Computed values

We ran RPBE on bulk diffusion of Ga in fcc Rh (remark: the same calculation in r2SCAN missed its lab check) and found that its migration energy of the Ga–vacancy pair on Rh sites is 1.54 eV.